Simulation summary

At the r2SCAN+rVV10 level, Au substituting for Ni in La3NiAlS7 (P63) (1 in 4) (remark: not the ground state; doubtful: the run may have ended in a false, metastable or unconverged electronic or spin state) shows a total spin magnetic moment of the cell of 7 μB and a maximum spin magnetic moment on a single atom of 1.426 μB.

At the BLYP level, W replacing Al (site 1 of 4) in kyanite (Al2SiO5) (sublattice concentration 1/8) shows a total spin magnetic moment of the cell of 3 μB and a maximum spin magnetic moment on a single atom of 2.192 μB.

At the LDA level, a neutral vacancy on the Tl sublattice in Fr2TlTaO4 (Imm2) (32 atoms/cell) shows a total spin magnetic moment of the cell of 1 μB and a maximum spin magnetic moment on a single atom of 0.279 μB.

According to optB86b-vdW, W substituting for Sn in 2H-SnS2 (P-3m1) (1 in 9) (remark: doubtful: the moment doesn't fit the electron count, so bands are partly filled on this k-mesh) has a total spin magnetic moment of the cell of 1.13 μB and a maximum spin magnetic moment on a single atom of 0.633 μB.

At the optB88-vdW+U level, Pt substituting for V in scheelite-type LuVO4 (I41/a) (1 in 4) shows a total spin magnetic moment of the cell of 0.998 μB and a maximum spin magnetic moment on a single atom of 0.370 μB.

According to r²SCAN, a neutral vacancy on the Nb sublattice in K3NbSe2Te2 (Fmm2) (32 atoms/cell) has a total spin magnetic moment of the cell of 1 μB and a maximum spin magnetic moment on a single atom of 0.235 μB.

At the r2SCAN50 level, a neutral vacancy on the O sublattice (next to 2 Li and 2 Nb) in Li2TaNbO6 (Pmm2) (40 atoms/cell) (remark: doubtful) shows a total spin magnetic moment of the cell of 2 μB.

At the r2SCAN+D3(BJ) level, Sn substituting for P in PH4I (P4/nmm) (1 in 8) shows a total spin magnetic moment of the cell of 1 μB and a maximum spin magnetic moment on a single atom of 0.081 μB.

According to LAK, a neutral vacancy on the Al sublattice (site 5 of 7) in Al7P5As2 (R3m) (56 atoms/cell) (remark: doubtful: the moment doesn't fit the electron count, so bands are partly filled on this k-mesh) has a total spin magnetic moment of the cell of 1.222 μB and a maximum spin magnetic moment on a single atom of 0.324 μB.

At the HSE level, V substituting for S in RbTlS2O8 (R32) (1 in 8) shows a total spin magnetic moment of the cell of 1 μB.

According to GGA-PBEsol, As replacing O in Ba2LaRuO6 (R-3) (sublattice concentration 1/18) (remark: not the ground state) has a total spin magnetic moment of the cell of 8 μB and a maximum spin magnetic moment on a single atom of 1.543 μB.

At the LDA level, Br replacing S (site 2 of 3) in WMoS3Se (P-3m1) (sublattice concentration 1/18) (remark: doubtful) shows a total spin magnetic moment of the cell of 0.123 μB and a maximum spin magnetic moment on a single atom of 0.027 μB.

According to r²SCAN, La replacing Ba in Rb2BaO2 (C2/m) (sublattice concentration 1/7) (remark: doubtful) has a total spin magnetic moment of the cell of 0.000 μB and a maximum spin magnetic moment on a single atom of 0.002 μB.

At the HSEsol level, Se replacing P in UPTe (I4/mmm) (sublattice concentration 1/10) shows a total spin magnetic moment of the cell of 20.42 μB and a maximum spin magnetic moment on a single atom of 1.957 μB.

At the r²SCAN level, a neutral Al vacancy in Mn3AlB4 (Pmmm) (32-atom cell) (remark: doubtful: the cell may not be fully relaxed) shows a total spin magnetic moment of the cell of 25.94 μB and a maximum spin magnetic moment on a single atom of 2.312 μB.

At the r²SCAN level, S substituting for As in K4Na2AsBi (P-6m2) (1 in 4) (remark: doubtful) shows a total spin magnetic moment of the cell of 0.500 μB and a maximum spin magnetic moment on a single atom of 0.012 μB.

At the GGA-PBEsol level, Na replacing Ba (8-fold site) in Ba3Sn2O7 (P2/m) (sublattice concentration 1/6) (remark: doubtful: it relaxed to a cell whose proportions differ from the given one's by over 8%) shows a total spin magnetic moment of the cell of 1 μB and a maximum spin magnetic moment on a single atom of 0.201 μB.

At the GGA-PBEsol level, Ru replacing In in Pd3In (Pm-3m) (sublattice concentration 1/8) (remark: doubtful) shows a total spin magnetic moment of the cell of 1.92 μB.

According to optPBE-vdW, a neutral vacancy on the Ti sublattice (site 2 of 2) in ZrTi3O8 (P-4m2) (48 atoms/cell) (remark: doubtful: the moment doesn't fit the electron count, so bands are partly filled on this k-mesh) has a total spin magnetic moment of the cell of 3.875 μB and a maximum spin magnetic moment on a single atom of 0.666 μB.

At the r2SCAN+rVV10 level, a neutral native Rh interstitial in SrRhO6I (P312) (27 atoms/cell) shows a total spin magnetic moment of the cell of 1 μB and a maximum spin magnetic moment on a single atom of 0.095 μB.

At the r2SCAN+rVV10 level, Nb substituting for Sn in Cu2ZnSnS4 (I-42m) (1 in 4) shows a total spin magnetic moment of the cell of 0.969 μB and a maximum spin magnetic moment on a single atom of 0.645 μB.

According to GGA-PBEsol, Ag replacing Sn in TlSnGaF6 (P3) (sublattice concentration 1/6) has a total spin magnetic moment of the cell of 1 μB and a maximum spin magnetic moment on a single atom of 0.225 μB.

At the MS-B86bl level, a neutral Ba interstitial in BaRuSbO6 (P312) (27-atom cell) shows a total spin magnetic moment of the cell of 7.001 μB and a maximum spin magnetic moment on a single atom of 1.906 μB.

At the HSEsol level, Cl replacing O (3-fold site) in EuTaO4 (C2/c) (sublattice concentration 1/16) shows a total spin magnetic moment of the cell of 25 μB and a maximum spin magnetic moment on a single atom of 6.229 μB.